Simulation summary

* unsupported 6-cation-layer Hf$_{0.5}$Zr$_{0.5}$O$_{2}$ (010) slab cleaved from the monoclinic P21/c phase, alternating planes of hafnium and zirconium, uptake of 1 HCl per 27 Å² cell on each face: r2SCAN+rVV10 (remark: not checked against measurements; sensitive to the arrangement of H) (d_1,2 − d$_{bulk}$)/d$_{bulk}$ for cation planes numbered from the face with higher E$_{vac}$ 0.0 %, (d_2,3 − d$_{bulk}$)/d$_{bulk}$ for cation planes numbered from the face with higher E$_{vac}$ 0.3 %, (d_3,4 − d$_{bulk}$)/d$_{bulk}$ for cation planes numbered from the face with higher E$_{vac}$ -0.2 %, (d_4,5 − d$_{bulk}$)/d$_{bulk}$ for cation planes numbered from the face with higher E$_{vac}$ 0.3 %, (d_5,6 − d$_{bulk}$)/d$_{bulk}$ for cation planes numbered from the face with higher E$_{vac}$ 0.1 %